First-principles data

## Cs$_3$OAt (space group #194)
r2SCAN+rVV10 results
modulus of elasticity in shear: 7.0 GPa
E: 17.6 GPa
Poisson's ratio: 0.25
mass density: 5.15 g/cm³
bulk modulus B: 11.7 GPa
A$_U$: 0.53